DFT results

- AlNbO4 (Pnc2): revPBE0 (remark: without LO-TO splitting) highest-frequency Γ mode without LO–TO splitting 891 cm^-1